Simulation summary

HSE06//r2SCAN+rVV10 run on initially bare a-InGaZnO4 with 3.4 HF adsorbed per nm², removal of one surface atom as InF3(g), lateral cell area of 1.16 nm² (remark: not checked against measurements; a rebuilt layer, which a real surface needn't reach; an upper bound; one patch of a glass that a learned potential made) finished: ΔE_rem (minimum over sites found, any ligands supplied by the surface) = 5.38 eV
RPBE//r2SCAN+rVV10 run on rearranged form of hydroxylated tetragonal SrTiO3(001), SrO-ended, with OH that bridge two Sr and lattice OH, after replacing 6.6 OH per nm² by Cl, removal of one surface atom as TiCl4(g), 1.21 nm² cell (remark: not checked against measurements; a rebuilt layer, which a real surface needn't reach; an upper bound) finished: ΔE_rem (minimum over sites found, any ligands supplied by the surface) = 5.92 eV
r2SCAN+rVV10 run on GaN(10-10):OH,H (one OH per top Ga, one H per top N) + 4.1 HF nm⁻², removal of one surface atom as GaF3(g), lateral cell area of 0.99 nm² (remark: not checked against measurements; a rebuilt layer, which a real surface needn't reach; an upper bound) finished: ΔE_rem (minimum over sites found, any ligands supplied by the surface) = 6.28 eV
HSE06//r2SCAN+rVV10 run on rearranged surface-fluorinated wz-ZnO(10-10) slab bearing F, with a further 2 F substituted for each of 3.0 O atoms per nm², removal of one surface atom as ZnF2(g), lateral cell area of 1.34 nm² (remark: not checked against measurements; a rebuilt layer, which a real surface needn't reach; an upper bound) finished: ΔE_rem (minimum over sites found, any ligands supplied by the surface) = 3.04 eV
RPBE//r2SCAN+rVV10 run on (100) face of cubic TaN carrying 20.8 adsorbed fluorine atoms per nm², with no adsorbates beforehand, removal of one surface atom as NF3(g), lateral cell area of 0.77 nm² (remark: not checked against measurements; a rebuilt layer, which a real surface needn't reach; an upper bound; r2SCAN+rVV10's magnetism here may be an artefact; the slab may be too thin; the starting surface has a lower form) finished: ΔE_rem (minimum over sites found, any ligands supplied by the surface) = 13.10 eV
rev-vdW-DF2//r2SCAN+rVV10 run on fluorinated MgO(111), with 13.1 bridging F per nm², after adsorbing 6.6 HF per nm², removal of one surface atom as H2O(g), 0.92 nm² cell (remark: not checked against measurements; a rebuilt layer, which a real surface needn't reach; an upper bound) finished: ΔE_rem (minimum over sites found, any ligands supplied by the surface) = 1.12 eV
HSE06//r2SCAN+rVV10 run on initially bare 4H-SiC(11-20) after adsorption of 7.5 HCl per nm², removal of one surface atom as CCl4(g), lateral cell area of 1.07 nm² (remark: not checked against measurements; an upper bound) finished: ΔE_rem (minimum over sites found, any ligands supplied by the surface) = 13.22 eV
r2SCAN+rVV10 run on initially clean Nb(110) after adsorption of 4.3 N atoms per nm², removal of one surface atom as Nb(g), lateral cell area of 0.92 nm² (remark: not checked against measurements; an upper bound) finished: ΔE_rem (minimum over sites found, any ligands supplied by the surface) = 8.11 eV
RPBE//r2SCAN+rVV10 run on Ge(100)-(2×1) slab, one OH plus one H per dimer, every OH on the same row side, after Cl substitution of 2.3 OH per square nanometre, removal of one surface atom as GeCl(g), lateral cell area of 1.28 nm² (remark: not checked against measurements; an upper bound) finished: ΔE_rem (minimum over sites found, any ligands supplied by the surface) = 3.49 eV
RPBE//r2SCAN+rVV10 run on initially clean Ru(10-10) after adsorption of 6.5 Cl atoms per nm², removal of one surface atom as Ru(g), lateral cell area of 0.92 nm² (remark: not checked against measurements; an upper bound; its electronic state is in doubt; r2SCAN+rVV10's magnetism here may be an artefact) finished: ΔE_rem (minimum over sites found, any ligands supplied by the surface) = 6.74 eV
rev-vdW-DF2//r2SCAN+rVV10 run on W(110) + 0.5 ML O (2×1, 3-fold hollow) + 14.2 Cl(ads) per nm², removal of one surface atom as WO2Cl2(g), lateral cell area of 1.13 nm² (remark: not checked against measurements; a rebuilt layer, which a real surface needn't reach; an upper bound) finished: ΔE_rem (minimum over sites found, any ligands supplied by the surface) = 1.26 eV
r2SCAN+rVV10 run on bare ZrN(100) following oxygen adsorption, 4.8 × 10¹⁴ cm⁻² O added, removal of one surface atom as ZrO2(g), lateral cell area of 0.84 nm² (remark: not checked against measurements; a rebuilt layer, which a real surface needn't reach; an upper bound) finished: ΔE_rem (minimum over sites found, any ligands supplied by the surface) = 10.94 eV
r2SCAN+rVV10 run on 1L MoS2, adsorbed hydrogen at an areal density of 1.4 atoms/nm², removal of one surface atom as H2S(g), lateral cell area of 1.40 nm² (remark: not checked against measurements; an upper bound) finished: ΔE_rem (minimum over sites found, any ligands supplied by the surface) = 0.28 eV
RPBE//r2SCAN+rVV10 run on Si(111)(2×2) + 7.8 Br/nm², adsorbed on the bare adatom–rest-atom surface, removal of one surface atom as SiBr(g), lateral cell area of 1.53 nm² (remark: not checked against measurements; a rebuilt layer, which a real surface needn't reach; an upper bound) finished: ΔE_rem (minimum over sites found, any ligands supplied by the surface) = 3.48 eV
rev-vdW-DF2//r2SCAN+rVV10 run on initially bare Ag(100), after adsorbing 0.8 O per nm², removal of one surface atom as Ag(g), 1.33 nm² cell (remark: not checked against measurements; an upper bound) finished: ΔE_rem (minimum over sites found, any ligands supplied by the surface) = 3.26 eV
RPBE//r2SCAN+rVV10 run on pristine VN(100) surface, removal of one surface atom as V(g), lateral cell area of 0.67 nm² (remark: not checked against measurements; an upper bound; its electronic state is in doubt) finished: ΔE_rem (minimum over sites found, any ligands supplied by the surface) = 6.79 eV
rev-vdW-DF2//r2SCAN+rVV10 run on initially clean Ir(100) after adsorption of 10.2 Cl atoms per nm², removal of one surface atom as IrCl(g), lateral cell area of 1.18 nm² (remark: not checked against measurements; an upper bound) finished: ΔE_rem (minimum over sites found, any ligands supplied by the surface) = 7.09 eV
r2SCAN+rVV10 run on Cl/Si0.5Ge0.5(100)-(2×1) (one Cl per dimer atom) + 13.1 O(ads) per nm², removal of one surface atom as GeO(g), lateral cell area of 1.23 nm² (remark: not checked against measurements; a rebuilt layer, which a real surface needn't reach; an upper bound; one random arrangement of the alloy) finished: ΔE_rem (minimum over sites found, any ligands supplied by the surface) = 2.50 eV
rev-vdW-DF2//r2SCAN+rVV10 run on initially clean NiSi(010) (Pnma setting, b the shortest axis) after adsorption of 14.2 S/nm², removal of one surface atom as SiS(g), lateral cell area of 1.13 nm² (remark: not checked against measurements; a rebuilt layer, which a real surface needn't reach; an upper bound; the starting surface has a lower form) finished: ΔE_rem (minimum over sites found, any ligands supplied by the surface) = 3.38 eV
rev-vdW-DF2//r2SCAN+rVV10 run on reconstructed clean C54-TiSi2(001) after adsorption of 0.6 S per nm², removal of one surface atom as SiS(g), lateral cell area of 1.57 nm² (remark: not checked against measurements; a rebuilt layer, which a real surface needn't reach; an upper bound) finished: ΔE_rem (minimum over sites found, any ligands supplied by the surface) = 4.23 eV
RPBE//r2SCAN+rVV10 run on rearranged form of fluorinated α-Al2O3(1-102), with terminal F and bridging F, after adsorbing 6.6 HF per nm², removal of one surface atom as H2O(g), 1.22 nm² cell (remark: not checked against measurements; a rebuilt layer, which a real surface needn't reach; an upper bound) finished: ΔE_rem (minimum over sites found, any ligands supplied by the surface) = 1.43 eV
RPBE//r2SCAN+rVV10 run on diamond(100)-(2×1), with one H on each dimer atom, after replacing 1.0 H per nm² by Cl, removal of one surface atom as CCl(g), lateral cell area of 1.01 nm² (remark: not checked against measurements; an upper bound) finished: ΔE_rem (minimum over sites found, any ligands supplied by the surface) = 8.14 eV
rev-vdW-DF2//r2SCAN+rVV10 run on initially bare anatase TiO2(001), after adsorbing 5.5 HCl per nm², removal of one surface atom as H2O(g), 1.28 nm² cell (remark: not checked against measurements; a rebuilt layer, which a real surface needn't reach; an upper bound; the starting surface has a lower form) finished: ΔE_rem (minimum over sites found, any ligands supplied by the surface) = 0.94 eV
RPBE//r2SCAN+rVV10 run on α-quartz SiO2(10-10) with 7.6 vicinal silanols per nm², after adsorbing 0.8 HF per nm², removal of one surface atom as H2O(g), lateral cell area of 1.31 nm² (remark: not checked against measurements; an upper bound) finished: ΔE_rem (minimum over sites found, any ligands supplied by the surface) = 0.25 eV
rev-vdW-DF2//r2SCAN+rVV10 run on initially bare NbN(100) with 5.2 × 10¹⁴ N cm⁻² replaced by O, removal of one surface atom as NO(g), lateral cell area of 0.78 nm² (remark: not checked against measurements; an upper bound; the slab may be too thin) finished: ΔE_rem (minimum over sites found, any ligands supplied by the surface) = 8.12 eV
r2SCAN+rVV10 run on initially bare Mo(100), after adsorbing 15.2 Br per nm², removal of one surface atom as MoBr5(g), 0.79 nm² cell (remark: not checked against measurements; a rebuilt layer, which a real surface needn't reach; an upper bound; r2SCAN+rVV10's magnetism here may be an artefact) finished: ΔE_rem (minimum over sites found, any ligands supplied by the surface) = 1.81 eV
HSE06//r2SCAN+rVV10 run on hydroxylated rutile SnO2(110) carrying 4.7 atop and 4.7 bridging OH per square nanometre, after 4.7 OH per square nanometre were swapped for Br, removal of one surface atom as SnBr4(g), lateral cell area of 1.29 nm² (remark: not checked against measurements; an upper bound; sensitive to the slab's thickness) finished: ΔE_rem (minimum over sites found, any ligands supplied by the surface) = 4.36 eV
HSE06//r2SCAN+rVV10 run on bare GaAs(110) following fluorine adsorption, 11.8 × 10¹⁴ cm⁻² F added, removal of one surface atom as GaF3(g), lateral cell area of 1.35 nm² (remark: not checked against measurements; a rebuilt layer, which a real surface needn't reach; an upper bound) finished: ΔE_rem (minimum over sites found, any ligands supplied by the surface) = 2.02 eV
rev-vdW-DF2//r2SCAN+rVV10 run on initially clean Al(100) after adsorption of 3.1 N atoms per nm², removal of one surface atom as Al(g), lateral cell area of 1.27 nm² (remark: not checked against measurements; a rebuilt layer, which a real surface needn't reach; an upper bound) finished: ΔE_rem (minimum over sites found, any ligands supplied by the surface) = 3.96 eV
rev-vdW-DF2//r2SCAN+rVV10 run on AlN(10-10):OH,H (one OH per top Al, one H per top N) + 8.6 HF nm⁻², removal of one surface atom as AlF3(g), lateral cell area of 0.93 nm² (remark: not checked against measurements; a rebuilt layer, which a real surface needn't reach; an upper bound; the starting surface has a lower form) finished: ΔE_rem (minimum over sites found, any ligands supplied by the surface) = 3.70 eV
RPBE//r2SCAN+rVV10 run on initially clean m-WO3(001) after O → 2 F exchange at 3.7 O sites per nm², removal of one surface atom as WO2F2(g), lateral cell area of 1.08 nm² (remark: not checked against measurements; a rebuilt layer, which a real surface needn't reach; an upper bound) finished: ΔE_rem (minimum over sites found, any ligands supplied by the surface) = 0.96 eV
HSE06//r2SCAN+rVV10 run on reconstructed fluorinated h-La2O3(0001) with F, after adsorption of 5.0 HF per nm², removal of one surface atom as H2O(g), lateral cell area of 1.20 nm² (remark: not checked against measurements; a rebuilt layer, which a real surface needn't reach; an upper bound) finished: ΔE_rem (minimum over sites found, any ligands supplied by the surface) = 1.24 eV